Crystal & Space group & Case & Method & Volume [Å³ per atom] \\
\hline
tetragonal BiTeS$_{4}$ & P4/nmm & - & r2SCAN+rVV10 & 23.9 \\
rhombohedral Zr$_{2}$TiN$_{4}$ & R$\bar{3}$m & - & r2SCAN meta-GGA & 11.6 \\
monoclinic CrGa$_{4}$Ge & C2 & - & r2SCAN meta-GGA & 18.0 \\
monoclinic Ba$_{2}$In$_{2}$SnN$_{4}$ & C2/m & - & r2SCAN meta-GGA & 22.5 \\
triclinic SrCu$_{2}$Sn$_{2}$Bi$_{4}$ & P1 & - & r2SCAN meta-GGA & 29.9 \\
triclinic Ca$_{5}$MgFe$_{4}$(CO$_{2}$)$_{2}$(CO$_{3}$)$_{12}$ & P$\bar{1}$ & - & r2SCAN meta-GGA & 11.7 \\
Hg4SiO4 & P-1 & - & r2SCAN+rVV10 & 17.5 \\
triclinic Cu$_{2}$Mo$_{2}$S$_{5}$ & P$\bar{1}$ & - & r2SCAN+rVV10 & 17.1 \\
Ni2GaAl3O8 & P4122 & - & r2SCAN meta-GGA & 9.4 \\
hexagonal Hf$_{6}$V$_{2}$Ge & P$\bar{6}$2m & - & r2SCAN meta-GGA & 20.0 \\
monoclinic C$_{5}$H$_{4}$ & P2$_{1}$/m & - & r2SCAN+rVV10 & 6.2 \\
Zn3CoTaN4 & Cmm2 & - & r2SCAN meta-GGA & 12.5 \\
triclinic HfCO$_{4}$ & P$\bar{1}$ & - & r2SCAN+rVV10 & 12.2 \\
monoclinic Sr$_{3}$Ti$_{2}$VN$_{6}$ & P2$_{1}$/m & - & DFT (PBEsol) & 13.9 \\
Ni2Al2O5 & Pmma & - & r2SCAN+U+rVV10 & 9.2 \\
trigonal Si$_{2}$Bi$_{2}$Se & P$\bar{3}$ & - & r2SCAN+rVV10 & 27.8 \\
tetragonal CaRuInGe$_{2}$ & P4/nmm & - & r2SCAN meta-GGA & 21.1 \\
Zn8Se7S & C2 & - & HSE06 hybrid DFT & 22.7 \\
monoclinic Ge$_{3}$N$_{4}$ & Cm & - & r2SCAN meta-GGA & 12.3 \\
rhombohedral Mn$_{2}$Au$_{3}$Sb$_{3}$ & R3m & - & r2SCAN+rVV10 & 23.1 \\
Mg3Zn2O5 & Cmcm & - & r2SCAN meta-GGA & 11.1 \\
LiMgZnCoMn2O8 & Pmn21 & - & r2SCAN+U & 9.8 \\
orthorhombic Rh$_{2}$GeS$_{5}$ & Pnnm & - & r2SCAN+rVV10 & 17.8 \\
rhombohedral Hf$_{2}$Mo$_{2}$N & R$\bar{3}$m & - & r2SCAN meta-GGA & 15.7 \\
cubic Au$_{4}$S & P$\bar{4}$3m & non-spin-polarized & r2SCAN+rVV10 & 19.8 \\
tetragonal BaCr$_{5}$Fe$_{3}$ & P4/nmm & - & r2SCAN meta-GGA & 17.9 \\
GeSe2 & Pna21 & - & r2SCAN+rVV10 & 26.7 \\
orthorhombic InZr$_{3}$N$_{5}$ & Pbam & - & r2SCAN meta-GGA & 12.5 \\
tetragonal Y$_{3}$HfPt$_{4}$PbBi$_{3}$ & P$\bar{4}$2m & - & r2SCAN meta-GGA & 24.4 \\
monoclinic LaRuH$_{6}$ & P2/c & - & r2SCAN meta-GGA & 9.3 \\
monoclinic Mn$_{3}$SiO$_{8}$ & C2/m & - & r2SCAN meta-GGA & 8.8 \\
triclinic Ni$_{3}$GeS$_{5}$ & P$\bar{1}$ & - & r2SCAN+rVV10 & 16.2 \\